{"formula": "cubic ordered AlSb0.75As0.25", "sg": "P-43m", "case": "substitutional tantalum impurity at the aluminum site, an ordered alloy, with the pure elements as reservoirs", "xc": "DFT-HSE06", "remark": "a hybrid suits this metal reservoir poorly; not checked against measurements", "ΔHf (EF = E_VBM + Eg/2) [eV]": 2.82, "ground-state defect charge for EF − EV = Eg/2 [e]": 0.00, "formation energy in the +1 charge state with the Fermi level at the valence band maximum [eV]": 2.36, "formation energy in the 0 charge state with the Fermi level at the valence band maximum [eV]": 2.82}
{"formula": "cubic ordered AlSb0.125As0.875", "sg": "F-43m", "case": "substitutional barium impurity at the aluminum site, an ordered alloy, on the 16e site with 4 As neighbours at a mean 2.48 Å, with the pure elements as reservoirs", "xc": "r²SCAN with HSE06 band edges", "remark": "not converged with the cell's size; not checked against measurements", "ΔHf (EF = E_VBM + Eg/2) [eV]": 1.42, "ground-state defect charge for EF − EV = Eg/2 [e]": -1}
{"formula": "tetragonal ordered Ga0.5Al0.5Sb", "sg": "P-4m2", "case": "interstitial fluorine, an ordered alloy, with the pure elements as reservoirs", "xc": "r²SCAN+rVV10 with HSE06 band edges", "remark": "a lower state may be missing; not checked against measurements", "ΔHf (EF = E_VBM + Eg/2) [eV]": -3.32, "ground-state defect charge for EF − EV = Eg/2 [e]": -1}
{"formula": "MgZn3Se4", "sg": "P-43m", "case": "interstitial Mo, an ordered alloy, with the pure elements as reservoirs", "xc": "r²SCAN with HSE06 band edges", "remark": "a lower state may be missing; not checked against measurements", "ΔHf (EF = E_VBM + Eg/2) [eV]": 3.71, "ground-state defect charge for EF − EV = Eg/2 [e]": 2}
{"formula": "galena (PbS)", "sg": "Fm-3m", "case": "Ca on Pb's site, with the pure elements as reservoirs", "xc": "DFT-HSE06", "remark": "not checked against measurements", "ΔHf (EF = E_VBM + Eg/2) [eV]": -3.46, "ground-state defect charge for EF − EV = Eg/2 [e]": 0.00, "formation energy in the 0 charge state with the Fermi level at the valence band maximum [eV]": -3.46}
{"formula": "tetragonal ordered Mg0.5Zn0.5Se", "sg": "P-4m2", "case": "substitutional nitrogen impurity at the selenium site, an ordered alloy, with the pure elements as reservoirs", "xc": "rev-vdW-DF2 with HSE06 band edges", "remark": "not checked against measurements", "ΔHf (EF = E_VBM + Eg/2) [eV]": 1.94, "ground-state defect charge for EF − EV = Eg/2 [e]": -1}
{"formula": "Zn2SnO4", "sg": "P4122", "case": "Na on Zn's site, on the 4a site with 6 O neighbours at a mean 2.12 Å, with the pure elements as reservoirs", "xc": "DFT-HSE06", "remark": "a lower state may be missing; not checked against measurements", "ΔHf (EF = E_VBM + Eg/2) [eV]": 1.28, "ground-state defect charge for EF − EV = Eg/2 [e]": -1, "formation energy in the +1 charge state with the Fermi level at the valence band maximum [eV]": 1.94, "formation energy in the 0 charge state with the Fermi level at the valence band maximum [eV]": 2.40, "formation energy in the -1 charge state with the Fermi level at the valence band maximum [eV]": 2.93}
{"formula": "alpha-As2Se3", "case": "interstitial chromium, in the growth that favours it most, with chemical potentials relative to the elements of -1.8 eV for Cr", "xc": "r²SCAN+rVV10 with HSE06 band edges", "remark": "a lower state may be missing; not checked against measurements", "ΔHf (EF = E_VBM + Eg/2) [eV]": 1.88}
{"formula": "B-Ta2O5", "sg": "C2/c", "case": "substitutional iron impurity at the tantalum site, with the pure elements as reservoirs", "xc": "DFT-HSE06", "remark": "a hybrid suits this metal reservoir poorly; not checked against measurements", "ΔHf (EF = E_VBM + Eg/2) [eV]": 6.13, "ground-state defect charge for EF − EV = Eg/2 [e]": -2, "formation energy in the +1 charge state with the Fermi level at the valence band maximum [eV]": 7.97, "formation energy in the -1 charge state with the Fermi level at the valence band maximum [eV]": 9.74, "formation energy in the -2 charge state with the Fermi level at the valence band maximum [eV]": 10.88, "formation energy in the -3 charge state with the Fermi level at the valence band maximum [eV]": 14.66}
{"formula": "orthorhombic Si2CN4", "sg": "Aea2", "case": "substitutional ruthenium impurity at the silicon site, with the pure elements as reservoirs", "xc": "r²SCAN with HSE06 band edges", "remark": "not checked against measurements", "ΔHf (EF = E_VBM + Eg/2) [eV]": 6.36, "ground-state defect charge for EF − EV = Eg/2 [e]": 0.00}
{"formula": "rhombohedral BaTiO3", "sg": "R3m", "case": "Er on Ti's site, with the pure elements as reservoirs", "xc": "rev-vdW-DF2 with HSE06 band edges", "remark": "the guest's 4f shell is frozen; not checked against measurements", "ΔHf (EF = E_VBM + Eg/2) [eV]": 0.95, "ground-state defect charge for EF − EV = Eg/2 [e]": -1}
{"formula": "triclinic ordered GeSe0.75S0.25", "sg": "P-1", "case": "substitutional tellurium impurity at the sulfur site, an ordered alloy, with the pure elements as reservoirs", "xc": "rev-vdW-DF2 with HSE06 band edges", "remark": "not checked against measurements", "ΔHf (EF = E_VBM + Eg/2) [eV]": 0.65, "ground-state defect charge for EF − EV = Eg/2 [e]": 0.00}
{"formula": "CuAu-ordered Ga0.5Al0.5As", "sg": "P-4m2", "case": "substitutional palladium impurity at the gallium site, an ordered alloy, with the pure elements as reservoirs", "xc": "r²SCAN with HSE06 band edges", "remark": "not checked against measurements", "ΔHf (EF = E_VBM + Eg/2) [eV]": 2.16, "ground-state defect charge for EF − EV = Eg/2 [e]": -1}
{"formula": "cubic ordered Mg0.125Zn0.875Se", "sg": "F-43m", "case": "substitutional boron impurity at the zinc site, an ordered alloy, on the 24g site with 4 Se neighbours at a mean 2.46 Å, with the pure elements as reservoirs", "xc": "rev-vdW-DF2 with HSE06 band edges", "remark": "not checked against measurements", "ΔHf (EF = E_VBM + Eg/2) [eV]": 2.23, "ground-state defect charge for EF − EV = Eg/2 [e]": 1}
{"formula": "Al2SbAs", "sg": "P-4m2", "case": "Se on Sb's site, an ordered alloy, with the pure elements as reservoirs", "xc": "DFT-HSE06", "remark": "not checked against measurements", "ΔHf (EF = E_VBM + Eg/2) [eV]": -0.99, "ground-state defect charge for EF − EV = Eg/2 [e]": 1, "formation energy in the +1 charge state with the Fermi level at the valence band maximum [eV]": -1.66}
{"formula": "cubic ordered Mg0.75Cd0.25Te", "sg": "P-43m", "case": "substitutional yttrium impurity at the magnesium site, an ordered alloy, with the pure elements as reservoirs", "xc": "DFT-HSE06", "remark": "a hybrid suits this metal reservoir poorly; not checked against measurements", "ΔHf (EF = E_VBM + Eg/2) [eV]": -0.71, "ground-state defect charge for EF − EV = Eg/2 [e]": 1, "formation energy in the +1 charge state with the Fermi level at the valence band maximum [eV]": -2.09, "formation energy in the -1 charge state with the Fermi level at the valence band maximum [eV]": 2.98}